Relaxed structures from a DFT study of these cases:
- Mg in place of one Ni atom in the top plane of the ferromagnetic Ni(100) surface
- Mg in place of one Ni atom 1.7 Å below the ferromagnetic Ni(100) surface
- Mg in place of one Ni atom 3.4 Å below the ferromagnetic Ni(100) surface
- Mg in place of one Ni atom 5.2 Å below the ferromagnetic Ni(100) surface

They can include metastable forms, forms that only their symmetry keeps from distorting, and reference structures, such as a clean host or a free molecule. Many lattices were held, and may come from another functional. Learned potentials proposed many of the starting structures, and made any amorphous part.

A slab (1 Mg and 62 Ni atoms, net moment 37 μB), relaxed in rev-vdW-DF2 with the first 18 atoms held:
63
Lattice="7.4071 0 0 0 7.4071 0 0 0 24" pbc="T T F"
Ni 0 0 5.5
Ni 2.469 0 5.5
Ni 4.938 0 5.5
Ni 0 2.469 5.5
Ni 2.469 2.469 5.5
Ni 4.938 2.469 5.5
Ni 0 4.938 5.5
Ni 2.469 4.938 5.5
Ni 4.938 4.938 5.5
Ni 1.234 1.234 7.246
Ni 3.704 1.234 7.246
Ni 6.173 1.234 7.246
Ni 1.234 3.704 7.246
Ni 3.704 3.704 7.246
Ni 6.173 3.704 7.246
Ni 1.234 6.173 7.246
Ni 3.704 6.173 7.246
Ni 6.173 6.173 7.246
Ni 0 0 8.998
Ni 2.469 0 8.998
Ni 4.938 0 8.998
Ni 0 2.469 8.999
Ni 2.469 2.469 8.999
Ni 4.938 2.469 8.998
Ni 0 4.938 8.999
Ni 2.469 4.938 8.999
Ni 4.938 4.938 8.998
Ni 1.235 1.232 10.747
Ni 3.705 1.233 10.747
Ni 6.171 1.233 10.748
Ni 3.706 3.703 10.746
Ni 6.17 3.703 10.747
Ni 1.235 6.175 10.747
Ni 3.705 6.174 10.747
Ni 6.171 6.174 10.748
Ni 1.234 3.703 10.75
Ni 2.473 0 12.499
Ni 4.938 0 12.507
Ni 7.403 0 12.499
Ni 2.471 2.467 12.487
Ni 4.938 2.465 12.499
Ni 7.406 2.467 12.487
Ni 2.471 4.94 12.487
Ni 4.938 4.942 12.499
Ni 7.406 4.94 12.487
Ni 1.235 1.249 14.228
Ni 3.69 3.703 14.227
Ni 6.187 3.703 14.227
Ni 1.235 6.158 14.228
Ni 3.717 1.221 14.273
Ni 6.159 1.221 14.273
Ni 1.235 3.703 14.256
Ni 3.717 6.186 14.273
Ni 6.159 6.186 14.273
Ni 0.055 0 15.916
Ni 2.414 0 15.916
Ni 2.48 2.458 15.942
Ni 4.938 2.524 15.916
Ni 7.397 2.458 15.941
Ni 2.48 4.949 15.942
Ni 4.938 4.883 15.916
Ni 7.397 4.948 15.941
Mg 4.938 0 16.463

A slab (1 Mg and 62 Ni atoms, net moment 36.9 μB), relaxed in rev-vdW-DF2 with the first 18 atoms held:
63
Lattice="7.4071 0 0 0 7.4071 0 0 0 24" pbc="T T F"
Ni 0 0 5.5
Ni 2.469 0 5.5
Ni 4.938 0 5.5
Ni 0 2.469 5.5
Ni 2.469 2.469 5.5
Ni 4.938 2.469 5.5
Ni 0 4.938 5.5
Ni 2.469 4.938 5.5
Ni 4.938 4.938 5.5
Ni 1.234 1.234 7.246
Ni 3.704 1.234 7.246
Ni 6.173 1.234 7.246
Ni 1.234 3.704 7.246
Ni 3.704 3.704 7.246
Ni 6.173 3.704 7.246
Ni 1.234 6.173 7.246
Ni 3.704 6.173 7.246
Ni 6.173 6.173 7.246
Ni -0.001 -0.001 9.003
Ni 4.939 -0.001 9.003
Ni 2.469 2.469 8.993
Ni 4.939 2.469 8.996
Ni 7.406 2.469 8.996
Ni -0.001 4.939 9.003
Ni 2.469 4.939 8.996
Ni 4.939 4.939 9.004
Ni 2.469 7.406 8.996
Ni 1.243 1.243 10.741
Ni 3.695 1.243 10.741
Ni 6.172 1.239 10.749
Ni 1.243 3.695 10.741
Ni 3.695 3.695 10.741
Ni 6.172 3.698 10.749
Ni 1.239 6.172 10.749
Ni 3.699 6.172 10.749
Ni 6.172 6.172 10.764
Ni 0.021 0.021 12.473
Ni 2.469 0 12.506
Ni 4.916 0.022 12.473
Ni 0 2.469 12.506
Ni 2.469 2.469 12.522
Ni 4.938 2.469 12.506
Ni 0.022 4.916 12.473
Ni 2.469 4.938 12.506
Ni 4.916 4.916 12.472
Ni 1.22 1.22 14.275
Ni 3.718 1.22 14.275
Ni 6.172 1.255 14.285
Ni 1.22 3.718 14.275
Ni 3.719 3.719 14.275
Ni 6.173 3.682 14.285
Ni 1.255 6.172 14.285
Ni 3.682 6.173 14.285
Mg 6.172 6.172 14.274
Ni 2.469 2.469 15.944
Ni 0.025 0.025 16.043
Ni 2.468 0.004 15.975
Ni 4.912 0.025 16.043
Ni 0.004 2.468 15.975
Ni 4.936 2.468 15.976
Ni 0.025 4.912 16.043
Ni 2.468 4.936 15.976
Ni 4.912 4.912 16.043

A slab (1 Mg and 62 Ni atoms, net moment 36.9 μB), relaxed in rev-vdW-DF2 with the first 18 atoms held:
63
Lattice="7.4071 0 0 0 7.4071 0 0 0 24" pbc="T T F"
Ni 0 0 5.5
Ni 2.469 0 5.5
Ni 4.938 0 5.5
Ni 0 2.469 5.5
Ni 2.469 2.469 5.5
Ni 4.938 2.469 5.5
Ni 0 4.938 5.5
Ni 2.469 4.938 5.5
Ni 4.938 4.938 5.5
Ni 1.234 1.234 7.246
Ni 3.704 1.234 7.246
Ni 6.173 1.234 7.246
Ni 1.234 3.704 7.246
Ni 3.704 3.704 7.246
Ni 6.173 3.704 7.246
Ni 1.234 6.173 7.246
Ni 3.704 6.173 7.246
Ni 6.173 6.173 7.246
Ni 0 0 9.018
Ni 2.473 0 9
Ni 4.934 0 9
Ni 0 2.473 9
Ni 2.476 2.476 8.991
Ni 4.931 2.476 8.991
Ni 0 4.934 9
Ni 2.476 4.931 8.991
Ni 4.931 4.931 8.991
Ni 1.256 1.256 10.728
Ni 6.151 1.256 10.728
Ni 1.256 6.151 10.728
Ni 6.151 6.151 10.728
Ni 3.704 1.237 10.758
Ni 1.237 3.704 10.758
Ni 3.704 3.704 10.767
Ni 6.17 3.704 10.758
Ni 3.704 6.17 10.758
Mg 0 0 12.527
Ni 2.498 0 12.523
Ni 4.908 0 12.523
Ni 0 2.498 12.523
Ni 2.46 2.46 12.522
Ni 4.947 2.46 12.522
Ni 0 4.909 12.523
Ni 2.46 4.947 12.522
Ni 4.947 4.947 12.522
Ni 3.704 1.237 14.297
Ni 1.258 1.258 14.332
Ni 6.149 1.258 14.332
Ni 1.237 3.704 14.298
Ni 3.704 3.704 14.284
Ni 6.17 3.704 14.297
Ni 1.258 6.149 14.332
Ni 6.149 6.149 14.332
Ni 3.704 6.17 14.298
Ni 0 0 15.969
Ni 2.478 0 15.998
Ni 4.929 0 15.999
Ni 0 2.478 15.998
Ni 2.483 2.483 16.011
Ni 4.924 2.483 16.011
Ni 0 4.93 15.999
Ni 2.483 4.924 16.011
Ni 4.924 4.924 16.011

A slab (1 Mg and 62 Ni atoms, net moment 36.8 μB), relaxed in rev-vdW-DF2 with the first 18 atoms held:
63
Lattice="7.4071 0 0 0 7.4071 0 0 0 24" pbc="T T F"
Ni 0 0 5.5
Ni 2.469 0 5.5
Ni 4.938 0 5.5
Ni 0 2.469 5.5
Ni 2.469 2.469 5.5
Ni 4.938 2.469 5.5
Ni 0 4.938 5.5
Ni 2.469 4.938 5.5
Ni 4.938 4.938 5.5
Ni 1.234 1.234 7.246
Ni 3.704 1.234 7.246
Ni 6.173 1.234 7.246
Ni 1.234 3.704 7.246
Ni 3.704 3.704 7.246
Ni 6.173 3.704 7.246
Ni 1.234 6.173 7.246
Ni 3.704 6.173 7.246
Ni 6.173 6.173 7.246
Ni 2.488 0.019 8.98
Ni 4.938 0.001 9.01
Ni 7.388 0.019 8.979
Ni 2.47 2.469 9.01
Ni 4.938 2.469 9.017
Ni 7.406 2.469 9.01
Ni 2.488 4.919 8.98
Ni 4.938 4.937 9.01
Ni 7.388 4.919 8.98
Ni 3.695 1.226 10.772
Ni 6.181 1.226 10.772
Ni 1.235 1.261 10.775
Ni 1.235 3.676 10.775
Ni 3.695 3.712 10.773
Ni 6.181 3.712 10.772
Mg 1.235 6.172 10.782
Ni 3.731 6.173 10.775
Ni 6.146 6.172 10.775
Ni 4.938 0.005 12.539
Ni 2.474 2.469 12.539
Ni 4.938 2.469 12.529
Ni 7.402 2.469 12.539
Ni 4.938 4.934 12.539
Ni 2.494 0.025 12.57
Ni 7.382 0.025 12.57
Ni 2.494 4.913 12.57
Ni 7.382 4.913 12.57
Ni 1.234 1.241 14.303
Ni 3.712 1.244 14.321
Ni 6.163 1.244 14.321
Ni 1.234 3.697 14.303
Ni 3.712 3.695 14.321
Ni 6.163 3.695 14.321
Ni 1.235 6.172 14.278
Ni 3.71 6.173 14.303
Ni 6.166 6.173 14.303
Ni 0.004 2.469 16.005
Ni 2.464 2.469 16.004
Ni 4.938 2.469 16.015
Ni 0.003 4.942 15.986
Ni 2.465 4.942 15.986
Ni 4.938 4.943 16.004
Ni 0.003 7.404 15.986
Ni 2.465 7.404 15.986
Ni 4.938 7.403 16.005
